Simulation summary

Task: estimate the PBEsol on rescaled r²SCAN geometries result for interstitial phosphorus (P<sub>i</sub>) in RuAl [Pm-3m] (under 1 bar of P2, if no compound forms) (remark: not checked against measurements).
Answer: log₁₀ solubility of P (P/host atomic ratio) at 100 °C -27.6, log₁₀ solubility of P (P/host atomic ratio) at 400 °C -17.5 and log₁₀ solubility of P (P/host atomic ratio) at 800 °C -12.8